Calculated properties

SevenNet-0+D3(BJ) (machine-learned potential) predicts that a two-dimensional structure of MoTe2 has a lowest optical phonon at the zone centre (negative if imaginary) of 81.55 cm⁻¹.

PET-OMAD-S (machine-learned potential) gives Na2TiMoO6 (R3) a lowest optical phonon at the zone centre (negative if imaginary) of 81.34 cm⁻¹.

SevenNet-l3i5 (machine-learned potential) gives YbMg2SbBi (P3m1) (-0.75% uniaxial strain along [0001]) a lowest optical phonon at the zone centre (negative if imaginary) of 52.47 cm⁻¹.

r²SCAN+rVV10 predicts that PdSeS (P21/c) has a lowest optical phonon at the zone centre (negative if imaginary) of 24.70 cm⁻¹.